PBE gives a Bi-on-S substitution (BiS) (site 2 of 4) in ordered W0.5Mo0.5SeS [P3m1] (site fraction 1/12) (remark: doubtful) a M_tot per cell of 0.394 μ_B and a max. atomic spin moment ms of 0.097 μ_B.

PBEsol predicts that a Zn-on-Ga substitution (ZnGa) in InGaO3 [R3c] (Zn doping level: 25%) has a M_tot per cell of 1 μ_B and a max. atomic spin moment ms of 0.147 μ_B.

PBEsol+D3(BJ) gives a H-on-O substitution (HO) in Ge2N2O [Cmc2_1] (H doping level: 25%) a M_tot per cell of 0.937 μ_B and a max. atomic spin moment ms of 0.166 μ_B.

r²SCAN predicts that an Au-on-Cd substitution (AuCd) in a sheet of cadmium bromide (site fraction 1/12) has a M_tot per cell of 1 μ_B and a max. atomic spin moment ms of 0.404 μ_B.

LDA gives a Br-on-Se substitution (BrSe) (site 4 of 4) in ordered W0.75Mo0.25Se2 [Pmm2] (Br doping level: 6.25%) (remark: doubtful) a M_tot per cell of 0.006 μ_B and a max. atomic spin moment ms of 0.003 μ_B.

AM05 predicts that a Zr-on-Sc substitution (ZrSc) in ordered Sc0.4In0.2Al0.4N [R-3m] (Zr doping level: 25%) (remark: doubtful) has a M_tot per cell of 0.225 μ_B and a max. atomic spin moment ms of 0.113 μ_B.

PBE gives a neutral Ge vacancy in Co4GeSi3 [R3] (32-atom cell) (remark: doubtful: the moment doesn't fit the electron count, so bands are partly filled on this k-mesh) a M_tot per cell of 3.864 μ_B and a max. atomic spin moment ms of 0.452 μ_B.

PBE predicts that a Bi-on-S substitution (BiS) in mercury sulfide [P3_221] (site fraction 1/12) (remark: doubtful) has a M_tot per cell of 1 μ_B and a max. atomic spin moment ms of 0.235 μ_B.